Task: estimate the LDA result for ScAlO3 in C2/m (remark: doubtful: it includes the strain energy of another functional's geometry).
Answer: E_f -3.60 eV atom⁻¹